crystal & symmetry & case & functional & remark & result \\
\hline
Au$_5$InGe & P4/mmm & - & DFT (LDA) & - & DOS near E$_F$ (about ±0.4 eV) 0.321 states/eV per atom \\
CaAl$_2$O$_4$ & P2$_1$/m & Na$_\text{Al}$ (site 1 of 2), 1 in 8 & DFT (LDA) & - & total magnetic moment per cell 2 Bohr magnetons; largest on-site spin moment 0.466 Bohr magnetons \\
TiAuAl & P63/mmc & (11-20) surface, 4.4 Å film & MGGAC & - & DOS near E$_F$ (about ±0.2 eV) 1.071 states/eV per atom \\
In$_4$AlN$_3$P$_2$(11$\bar{2}$0) slab & R3m & 7.3 Å film & DFT-HSE06 & - & valence band maximum below the vacuum level 5.51 eV \\
CaNi$_4$Ge$_6$ & I$\bar{4}$2m & - & MACE-MPA-0 (machine-learned potential) & - & formation enthalpy -0.32 eV/atom \\
InGaN$_2$(010) slab & Pmc2$_1$ & 11.6 Å film & r2SCAN+SOC & - & valence band maximum below the vacuum level 4.95 eV \\
WMo$_2$CrN$_4$(11$\bar{2}$0) slab & P$\bar{6}$m2 & 7.0 Å film & DFT-r2SCAN & - & DOS near E$_F$ (about ±0.2 eV) 0.475 states/eV per atom \\
MgCrO$_3$ & R$\bar{3}$ & Bi$_\text{Cr}$, 1 in 8 & DFT-PBEsol & - & ΔE$_{sub}$ 3.54 eV \\
Ti$_6$Pb$_2$O & P$\bar{3}$m1 & - & DFT-HSE06 & - & computed energy band gap 0.00 eV \\
Au$_6$In$_2$Sn & C2/m & - & BEEF-vdW & - & DOS near E$_F$ (about ±0.4 eV) 0.339 states/eV per atom \\
Ti$_2$TaAlC$_2$ & P$\bar{3}$m1 & Cd$_\text{Al}$, 25% Cd & DFT-HSE06 & - & DOS near E$_F$ (about ±0.4 eV) 0.301 states/eV per atom \\
6R-TaSe$_2$ & - & I$_\text{Se}$ (site 3 of 4), 1 in 16 & vdW-DF2 & - & DOS near E$_F$ (about ±0.4 eV) 0.474 states/eV per atom \\
SnSbTe$_3$ & P2$_1$/m & sheet, 2 layers & optPBE-vdW & - & computed energy band gap 0.00 eV \\
nordenskiöldine (CaB$_2$SnO$_6$) & - & V$_\text{Ca}$[0], 40-atom cell & DFT (LDA) & - & total magnetic moment per cell 2 Bohr magnetons; largest on-site spin moment 0.182 Bohr magnetons \\
MgAl$_4$O$_7$ & C2/c & Mg$_\text{i}$[0], 48-atom cell, from the pure elements & AM05 & doubtful: it includes the strain energy of another functional's geometry & formation energy 3.07 eV \\
Mg$_2$BiSbN$_4$ & Pmn2$_1$ & - & HLE17 & - & computed energy band gap 1.36 eV \\